Within SevenNet-0 (machine-learned potential), Ru₇Ag₃ (space group No. 187) is found to have a ΔHf of 0.2 eV atom⁻¹.
Ga₅PAs₄ (space group No. 160) was studied in DFT-PBE, where its ΔHf equals -0.4 eV atom⁻¹.
frankdicksonite (BaF₂) was studied in PBE+D3, where its ΔHf equals -3.9 eV atom⁻¹. In experiments on it, the formation enthalpy is -1207.1 kJ/mol (298 K).
HoY₂Co₉Al₆ (space group No. 191) was studied in DFT-PBE, where its ΔHf equals -0.4 eV atom⁻¹.
Mg₂Cd₃O₅ (space group No. 160) was studied in MACE-MPA-0 (machine-learned potential), where its ΔHf equals -1.7 eV atom⁻¹.
SnSi₅N₈ (space group No. 6) was studied in SCAN (remark: doubtful: it includes the strain energy of another functional's geometry), where its ΔHf equals -1.0 eV atom⁻¹.
Within DFT-r2SCAN, Ru₂GeSi (space group No. 123) is found to have a ΔHf of -0.4 eV atom⁻¹.
Within optB88-vdW, WTcO6 (space group P4/mmm) is found to have a ΔHf of -2.0 eV atom⁻¹.
In₄GaSbAs₄ (space group No. 107) was studied in DFT-r2SCAN (remark: doubtful: it includes the strain energy of another functional's geometry), where its ΔHf equals -0.1 eV atom⁻¹.
Within DFT-r2SCAN, TaSi₇C₄Ge₄ (space group No. 156) (remark: doubtful: it includes the strain energy of another functional's geometry) is found to have a ΔHf of 0.2 eV atom⁻¹.
LuTaO₄ (space group No. 115) was studied in DFT-PBE, where its ΔHf equals -3.1 eV atom⁻¹.
NbSiCSn (space group P3m1) was studied in DFT-PBE, where its ΔHf equals 0.7 eV atom⁻¹.
Within DFT (LDA), In₂PCl (space group No. 187) is found to have a ΔHf of -0.3 eV atom⁻¹.
Within DFT-r2SCAN, K₂TaSbO₆ (space group No. 123) is found to have a ΔHf of -2.4 eV atom⁻¹.
Within DFT-PBE, Ta₂NbWO₈ (space group No. 10) is found to have a ΔHf of -2.4 eV atom⁻¹.
Within DFT-PBEsol, Al₄AsPN₂ (space group No. 111) is found to have a ΔHf of -0.7 eV atom⁻¹.